DFT results

## β-Si3N4 (P63/m), Si-site Mg, charge -1, spin 1/2, about Cs symmetry, nucleus: N with 2 Si at 1.74 Å and 1 Mg at 2.01 Å, with the most spin
DD-PBE0 on HSE06 geometries results
¹⁴N isotropic hyperfine coupling constant: 23.1 MHz
axial part b of the ¹⁴N hyperfine interaction (A∥ = a_iso + 2b): 36.0 MHz
quadrupolar coupling constant C_Q for nitrogen-14: 4.97 MHz
spin-up minus spin-down electron count in the atom's Voronoi cell: 0.743 electrons